pre-reaction complex of the gas-phase oxidative addition RuH2(PF3)3 + SiH2Cl2 → RuH2(SiH2Cl)Cl(PF3)3, multiplicity: singlet
functional: PBE0-D3(BJ)//ωB97X-D3(BJ)
remark: not checked against measurements
enthalpy at 298 K with respect to the infinitely separated reactants: -123.6 kJ/mol

intermediate of the gas-phase ligand exchange Sc(Me-amd)Cp2 + SiH3N(CH3)2 → Sc(N(CH3)2)Cp2 + SiH3N(C(CH3)(NCH3))(CH3), singlet, with both the old and the new bonds; Me-amd: N,N'-dimethylacetamidinate
functional: PBE0-D3(BJ)//ωB97X-D3(BJ)
remark: not checked against measurements
enthalpy at 298 K with respect to the infinitely separated reactants: 25.6 kJ/mol

reactant-side complex (gas-phase protolysis, Sn(CH3)2(OH)2 + H2O → Sn(CH3)(OH)3 + CH4), multiplicity: singlet
functional: PBE0-D3(BJ)//ωB97X-D3(BJ)
remark: not checked against measurements
enthalpy at 298 K with respect to the infinitely separated reactants: -33.2 kJ/mol

the product complex of the gas-phase protolysis Pt(NH2)F5 + NH3 → Pt(NH2)2F4 + HF, triplet
functional: PBE0-D3(BJ)//ωB97X-D3(BJ)
remark: not checked against measurements; strong spin-orbit coupling is left out
enthalpy at 298 K with respect to the infinitely separated reactants: -181.2 kJ/mol

the reactant complex of the gas-phase abstraction Al(CH3)3 + NH2 → Al(CH2)(CH3)2 + NH3, doublet
functional: PBE0-D3(BJ)//ωB97X-D3(BJ)
remark: not checked against measurements
enthalpy at 298 K with respect to the infinitely separated reactants: -129.9 kJ/mol

product-side complex in the gas-phase protolytic ligand exchange Si(OCH3)2(OH)2 + H2O → Si(OCH3)(OH)3 + CH3OH, multiplicity: singlet
functional: PW6B95-D3(BJ)//ωB97X-D3(BJ)
remark: not checked against measurements
enthalpy at 298 K with respect to the infinitely separated reactants: -28.5 kJ/mol

reactant complex of the gas-phase protolysis Al(CH3CH(CH3)O)(CH3)2 + PH3 → Al(CH3CH(CH3)O)(CH3)(PH2) + CH4, multiplicity: singlet
functional: PW6B95-D3(BJ)//ωB97X-D3(BJ)
remark: not checked against measurements
enthalpy at 298 K with respect to the infinitely separated reactants: -37.0 kJ/mol

product complex of the gas-phase ligand exchange Sc(N(CH3)2)3 + Si2H6 → ScH(N(CH3)2)2 + CH3N(CH3)SiH2SiH3, multiplicity: singlet
functional: ωB97M-V//ωB97X-D3(BJ)
remark: not checked against measurements
enthalpy at 298 K with respect to the infinitely separated reactants: -65.5 kJ/mol

an intermediate of the gas-phase ligand exchange ScBr3 + SiH2Cl2 → ScHBr2 + SiHBrCl2, singlet, with both the old and the new bonds
functional: PBE0-D3(BJ)//ωB97X-D3(BJ)
remark: not checked against measurements
enthalpy at 298 K with respect to the infinitely separated reactants: 34.7 kJ/mol

reactant complex of the gas-phase ligand exchange Cu(acac)2 + BCl3 → Cu(acac)Cl + BCl2OC(CH3)(CHC(CH3)(O)), doublet; acac: acetylacetonate
functional: PBE0-D3(BJ)//ωB97X-D3(BJ)
remark: not checked against measurements
enthalpy at 298 K with respect to the infinitely separated reactants: -66.2 kJ/mol

the reactant complex of the gas-phase abstraction Cu(P(CH3)3)Cp + OH → Cu(P(CH2)(CH3)2)Cp + H2O, doublet
functional: ωB97M-V//ωB97X-D3(BJ)
remark: not checked against measurements
enthalpy at 298 K with respect to the infinitely separated reactants: -164.6 kJ/mol

the product complex of the gas-phase ligand exchange GaHF2 + AlH3 → GaH2F + AlH2F, singlet
functional: PBE0-D3(BJ)//ωB97X-D3(BJ)
remark: not checked against measurements
enthalpy at 298 K with respect to the infinitely separated reactants: -281.8 kJ/mol

product complex of the gas-phase ligand exchange ScCp2Cl + GeH4 → ScHCp2 + GeH3Cl, multiplicity: singlet
functional: PW6B95-D3(BJ)//ωB97X-D3(BJ)
remark: not checked against measurements
enthalpy at 298 K with respect to the infinitely separated reactants: 83.8 kJ/mol

reactant complex of the gas-phase insertion Si(CH3)3(N(CH3)2) + SiHCl → CH3N(CH3)Si(CH3)2SiHClCH3, multiplicity: singlet
functional: r²SCAN-D4//ωB97X-D3(BJ)
remark: not checked against measurements
enthalpy at 298 K with respect to the infinitely separated reactants: -124.4 kJ/mol

product adduct of the vapor-phase abstraction step Ti(CH3)Cl3 + SiH3 → Ti(CH3)Cl2 + SiH3Cl, spin-1/2 state
functional: PW6B95-D3(BJ)//ωB97X-D3(BJ)
remark: not checked against measurements
enthalpy at 298 K with respect to the infinitely separated reactants: -94.2 kJ/mol

product complex of the gas-phase ligand exchange Sc(N(CH3)2)3 + AlCl3 → Sc(N(CH3)2)2Cl + Al(N(CH3)2)Cl2, multiplicity: singlet
functional: PBE0-D3(BJ)//ωB97X-D3(BJ)
remark: not checked against measurements
enthalpy at 298 K with respect to the infinitely separated reactants: -349.9 kJ/mol